{"formula": "MgSnSb2", "sg": "I-42d", "xc": "r2SCAN+rVV10", "shear modulus G [GPa]": 18, "Young's modulus of elasticity [GPa]": 47}